Crystal & Space group & Theory & net magnetization [μB per atom] \\
\hline
chromium(III) arsenite (CrAsO$_{3}$) & Pnma & r2SCAN meta-GGA & 0.00 \\